When Na<sub>3</sub>IO<sub>4</sub> [Pmn2<sub>1</sub>] is calculated with r2SCAN, the mean Bader charge (Na) is 0.87 e, the mean Bader charge (I) is 2.55 e and the mean Bader charge (O) is -1.29 e. When intermetallic Pd<sub>8</sub>Pt<sub>2</sub>Ga [C2/m] is calculated with r2SCAN, the mean Bader charge (Pd) is -0.05 e, the mean Bader charge (Pt) is -0.19 e and the mean Bader charge (Ga) is 0.74 e. When intermetallic Ba<sub>3</sub>Sr<sub>3</sub>In<sub>2</sub>Ga [P-62m] is calculated with r2SCAN, the mean Bader charge (Ba) is 0.90 e, the mean Bader charge (Sr) is 1.22 e, the mean Bader charge (In) is -2.13 e and the mean Bader charge (Ga) is -2.12 e. When Ca5Cd3Br16 [Cm] is calculated with r²SCAN+rVV10, the mean Bader charge (Ca) is 1.56 e, the mean Bader charge (Cd) is 1.09 e and the mean Bader charge (Br) is -0.69 e. We ran r²SCAN+rVV10 on Cd2MnTe3 [P3m1] and found that its mean Bader charge (Cd) is 0.60 e, its mean Bader charge (Mn) is 0.98 e and its mean Bader charge (Te) is -0.73 e. When intermetallic V<sub>2</sub>RuPt<sub>8</sub> [C2/m] is calculated with r2SCAN, the mean Bader charge (V) is 1.37 e, the mean Bader charge (Ru) is 0.50 e and the mean Bader charge (Pt) is -0.41 e. When intermetallic BaNi<sub>2</sub>Ga<sub>3</sub> [Cmcm] is calculated with r2SCAN, the mean Bader charge (Ba) is 1.10 e, the mean Bader charge (Ni) is -0.44 e and the mean Bader charge (Ga) is -0.08 e. We ran r²SCAN+rVV10 on the lanthanum osmium platinum bromide La<sub>6</sub>Os<sub>2</sub>PtBr<sub>3</sub> [C2/m] and found that its mean Bader charge (La) is 1.39 e, its mean Bader charge (Os) is -2.00 e, its mean Bader charge (Pt) is -1.79 e and its mean Bader charge (Br) is -0.85 e. When the cadmium manganese iodide CdMnI<sub>4</sub> [C2/m] is calculated with r²SCAN+U+rVV10, the mean Bader charge (Cd) is 0.90 e, the mean Bader charge (Mn) is 1.22 e and the mean Bader charge (I) is -0.53 e. When ordered In<sub>1.5</sub>Ga<sub>0.5</sub>Bi [Pmc2<sub>1</sub>] is calculated with r²SCAN+rVV10, the mean Bader charge (In) is 0.19 e, the mean Bader charge (Ga) is 0.02 e and the mean Bader charge (Bi) is -0.29 e. We ran r2SCAN on Lu<sub>2</sub>Si<sub>2</sub>O<sub>7</sub> [P4<sub>3</sub>2<sub>1</sub>2] and found that its mean Bader charge (Lu) is 2.26 e, its mean Bader charge (Si) is 3.32 e and its mean Bader charge (O) is -1.60 e. We ran r²SCAN+rVV10 on the rubidium calcium tin bromide Rb<sub>3</sub>CaSn<sub>2</sub>Br<sub>9</sub> [P-3m1] and found that its mean Bader charge (Rb) is 0.91 e, its mean Bader charge (Ca) is 1.53 e, its mean Bader charge (Sn) is 1.21 e and its mean Bader charge (Br) is -0.74 e. We ran r²SCAN+rVV10 on the lanthanum indium telluride La<sub>3</sub>InTe<sub>6</sub> [Cmc2<sub>1</sub>] and found that its mean Bader charge (La) is 1.74 e, its mean Bader charge (In) is 0.82 e and its mean Bader charge (Te) is -1.01 e. We ran r2SCAN on CsRe(CN)<sub>3</sub> [Fm-3m] and found that its mean Bader charge (Cs) is 0.92 e, its mean Bader charge (Re) is 1.81 e, its mean Bader charge (C) is 0.63 e and its mean Bader charge (N) is -1.54 e. We ran r2SCAN on intermetallic SrMg<sub>5</sub>Al<sub>2</sub> [Immm] and found that its mean Bader charge (Sr) is 1.34 e, its mean Bader charge (Mg) is 1.08 e and its mean Bader charge (Al) is -3.37 e. When KMgNiAtO6 [P312] is calculated with r²SCAN+U, the mean Bader charge (K) is 0.90 e, the mean Bader charge (Mg) is 1.75 e, the mean Bader charge (Ni) is 1.34 e, the mean Bader charge (At) is 3.24 e and the mean Bader charge (O) is -1.20 e. When intermetallic Ni<sub>3</sub>Ga<sub>2</sub>Al<sub>2</sub> [R-3m] is calculated with r2SCAN, the mean Bader charge (Ni) is -1.38 e, the mean Bader charge (Ga) is 0.21 e and the mean Bader charge (Al) is 1.87 e. We ran r²SCAN+rVV10 on the lithium magnesium tin bromide Li<sub>2</sub>MgSnBr<sub>6</sub> [R3] and found that its mean Bader charge (Li) is 0.91 e, its mean Bader charge (Mg) is 1.72 e, its mean Bader charge (Sn) is 1.21 e and its mean Bader charge (Br) is -0.79 e. When Bi2InTe4 [R-3m] is calculated with r²SCAN+rVV10, the mean Bader charge (Bi) is 0.73 e, the mean Bader charge (In) is 0.72 e and the mean Bader charge (Te) is -0.55 e. We ran r2SCAN on intermetallic Li<sub>2</sub>PdPb<sub>2</sub> [Fddd] and found that its mean Bader charge (Li) is 0.87 e, its mean Bader charge (Pd) is -1.04 e and its mean Bader charge (Pb) is -0.35 e. When Cs5AgI4 [I4/mmm] is calculated with r²SCAN+rVV10, the mean Bader charge (Cs) is 0.80 e, the mean Bader charge (Ag) is -0.73 e and the mean Bader charge (I) is -0.82 e. We ran r²SCAN+rVV10 on YCI [C2/m] and found that its mean Bader charge (Y) is 1.86 e, its mean Bader charge (C) is -1.16 e and its mean Bader charge (I) is -0.70 e. When the sodium cerium neptunium telluride Na<sub>3</sub>Ce<sub>2</sub>NpTe<sub>6</sub> [C2/m] is calculated with r²SCAN+rVV10, the mean Bader charge (Na) is 0.86 e, the mean Bader charge (Ce) is 1.70 e, the mean Bader charge (Np) is 1.69 e and the mean Bader charge (Te) is -1.28 e. We ran r2SCAN on intermetallic Au<sub>6</sub>Zn<sub>3</sub>Ga [P2<sub>1</sub>/m] and found that its mean Bader charge (Au) is -0.44 e, its mean Bader charge (Zn) is 0.65 e and its mean Bader charge (Ga) is 0.66 e.